DFT results

A Cl atom (in Cl3Hf; bonded to Hf; Cl-Hf 2.29 Å) of the adsorbed product of the step HfCl4 → HfCl3* + Cl* on bare Ge(100) in the p(2×2) buckled-dimer reconstruction (coverage 0.78 per nm²) was studied in PBEsol ΔSCF on r2SCAN+rVV10 geometries (remark: not checked against measurements; the product may have lower forms; less sure, as electrons probably drifted into a level that the hole pulls down), where its Cl 2p3/2 XPS chemical shift referenced to the Cl atom bonded to Hf in the free HfCl₄ molecule equals -2.19 eV.
Within harmonic transition-state theory on RPBE//rev-vdW-DF2, dissociation of adsorbed SiH₃OC(CH₃)(CHC(CH₃)(O)) into acac* and SiH₃* on Ru(0001) (acac: acetylacetonate) (remark: it probably has a faster way to split; only an estimate, as no saddle converged; a reactant or product has no intact minimum) is found to have a log10 of the reverse rate constant in s⁻¹ at 300 °C, per site at unit coverages of 4.5.
Within ωB97X-D3(BJ), gaseous GaCl2I⁺ (doublet, cation of: dichloroiodogallium) is found to have an energy of zero-point vibrations of 0.089 eV.
C_O in magnesium oxide (MgO) (charge -2, atom: Mg with 1 C at 2.05 Å and 5 O at 2.16 to 2.19 Å, 2.1 Å from the defect) was studied in HSE06 ΔSCF on r2SCAN geometries (remark: such values missed their lab check, which had only other elements; the frozen core may make Mg's shifts 10 to 20% too large), where its Mg 2p core-electron binding energy shift (ΔCEBE) relative to the pristine lattice equals -2.09 eV.
Within r2SCAN, the Ti_Si substitution in the TiN(001)/amorphous SiO₂/TiN(001) sandwich containing 1.7 extra O per nm² (2.1 Å from the electrode's outer plane at interface 1, at a site bonded to 1 N + 3 O, 8.6×10¹³ per cm²) (remark: one site in one model; only its sign was checked against measurements) is found to have a ΔΦ_B,n (> 0 when the effective work function increases) of 0.24 eV.
Within r2SCAN+rVV10, the etch step (*O)3SiCl + HF(g) → (*O)3SiF + HCl(g) (HF replacing Cl) on α-cristobalite SiO₂(101) with a surface chlorine density of 4.9 nm⁻² (1.63 nm² cell) is found to have an equilibrium length of the product's new Si-F bond of 1.57 angstrom.
An O atom (neighbours Ga at 1.83 Å (which has 4 O), Ga at 1.87 Å (3 O), In at 2.34 Å (5 O); 2.72 Å from the defect) at an O vacancy (charge +1; the missing O was bonded to 2 Ga and 1 Zn; nearest metals Ga at 1.8 Å, Zn at 2.1 Å, Ga at 2.7 Å, Zn at 3.1 Å and Zn at 3.6 Å) in InGaZnO₄ in a low-density amorphous state at 5.24 g/cm³ was studied in r2SCAN (remark: not checked against measurements; a learned potential made the glass; this form is never the stable one in HSE06), where its A_iso(¹⁷O) equals -68.1 MHz, its smallest-magnitude principal component of the oxygen-17 hyperfine interaction equals -59.0 MHz, its ¹⁷O hyperfine tensor eigenvalue of second-largest magnitude equals -59.6 MHz and its ¹⁷O hyperfine tensor eigenvalue of greatest magnitude equals -85.7 MHz.
H2 adsorbed on Si-terminated HfSi(210) (axes b < c < a) was studied in r2SCAN+rVV10//rev-vdW-DF2 (remark: the same calculation in rev-vdW-DF2 missed its lab check), where its adsorption energy (negative values indicate binding) equals -0.44 eV.
Within HSE06 on r2SCAN geometries, an O atom (bonded to 3 In and 1 Ga; to 2 In and 1 Ga without the defect; 3.73 Å from the defect) at interstitial H (charge -1; as H on metal; nearest metals Zn at 1.6 Å, Ga at 1.8 Å, In at 3.0 Å, Zn at 3.5 Å and In at 3.5 Å) in amorphous InGaZnO_x (In/Ga/Zn molar ratio 2/1/2) (remark: such values missed their lab check; a learned potential made the glass; usually not the lowest form at this charge; includes a lasting rearrangement of the glass) is found to have a ¹⁷O quadrupole coupling constant (C_Q) of 4.29 MHz.
Within HSE06-D3(BJ)//r2SCAN+rVV10, the reaction H(g) + CH3* → CH2* + H2(g) (abstraction by a radical) at a surface C atom on otherwise H-covered diamond(001)-2×1 (a neighbouring C bears H, 1.01 nm² cell) (remark: not checked against measurements) is found to have a reactant adsorption energy (negative if bound) of 0.00 eV, an energy of the separated products relative to the separated reactants of -0.13 eV, a reaction energy ΔE, separated reactants → adsorbed products (before desorption) of -0.19 eV and a desorption energy of the gaseous product of 0.06 eV.
Cd_Ga in monoclinic gallium oxide (on the 4i site with 6 O neighbours at a mean 2.00 Å) was studied in r2SCAN (remark: this charge state isn't settled), where its Q_Bader(Cd), q = +1 equals 1.47 e and its Q_Bader(Cd), q = -1 equals 1.32 e.
the first transition state in the aqueous oxidation of the Ge-Si bond of Ge(GeH3)(SiH3)(OH)-SiH3 (a cluster model of SiGe) by peracetic acid (3 further explicit waters, etchant at 1 mol/L, multistep oxidation; at this point: Si-O forms) was studied in B3LYP-D4/C-PCM, where its Ge-Si bond distance (bond to the leaving group) equals 2.398 angstrom and its imaginary frequency (absolute value) equals 55 cm⁻¹.